DFT results

B2 PdAl, Ta on the Pd site, 1/16 substitution / optB86b-vdW / electronic density of states near the Fermi level (within about 0.4 eV) 0.362 states/eV per atom
La$_{2}$Pd$_{3}$TiGe$_{4}$ [P-4m2, tetragonal] / HSE / electronic density of states near the Fermi level (within about 0.4 eV) 0.368 states/eV per atom
Zr3Ta2Ti3Si8 [Pm], neutral Ti vacancy (site 2 of 3), 32-atom cell, from the pure elements / HSE (remark: doubtful: it includes the strain energy of another functional's geometry) / defect formation enthalpy ΔH$_{f}$ 2.90 eV
HfTaSi [Ima2, orthorhombic] / N12 / cell volume per atom 17.0 Å³ per atom